Crystal & Space group & System & Method & Remark & Result & observed \\
\hline
triclinic ordered YAl0.5In0.5Cl4 & #2 & - & evGW@r2SCAN & - & calculated VBM–CBM gap 5.03 eV & - \\
CaB2GeO6 & R-3 & - & HSE06 & - & lattice parameter a 4.703 Å; c lattice constant 15.71 Å; mass density 3.813 g/cm^3; average distance from each atom to its closest neighbor 1.525 Å & - \\
trigonal CaAu2AgZn2 & #164 & ε_biax = -2% in the (0001) plane & HSE06 & - & atomic volume 19.2 Å³/atom & - \\
IrAl2 & Fm-3m & - & revTPSS & - & atomic volume 16.7 Å³/atom & - \\
Nb4Au3 & P6/mmm & - & HSE06 & doubtful & density of electronic states g(E) within roughly 0.2 eV on either side of the Fermi level 0.811 states/eV per atom & - \\
orthorhombic Ca2IrCuN2 & #47 & - & optB88-vdW & - & atomic volume 16.2 Å³/atom & - \\
Mg7ZnO8 & Pmmm & - & GGA-PBEsol & without LO-TO splitting & highest-frequency Γ mode without LO–TO splitting 607 cm-1 & - \\
orthorhombic Pb3TeO4I2 & #38 & - & CAM-B3LYP & - & calculated smallest direct gap 5.671 eV & - \\
monoclinic YInI4 & #12 & - & LDA & without LO-TO splitting & highest-frequency Γ mode without LO–TO splitting 182 cm-1 & - \\
NaSbSe2 & R-3m & +1.5% biaxial strain in the (11-20) plane & PET-OMat-S (machine-learned potential) & - & lowest zone-centre optic mode frequency (negative when imaginary) 48.76 cm-1 & - \\
cubic InSnCu4 & #216 & - & r²SCAN & doubtful & mass density 8.989 g/cm^3; average distance from each atom to its closest neighbor 2.658 Å & - \\
rhombohedral Bi2Te3 & - & at 6 gigapascals & r2SCAN+D3(BJ) & without LO-TO splitting & highest-frequency Γ mode without LO–TO splitting 159 cm-1 & Bi2Te3 (R-3m) at ambient pressure: highest zone-centre phonon = 134 cm⁻¹ (single crystal, 298 K, A1g Raman mode, bulk, Raman spectroscopy) \\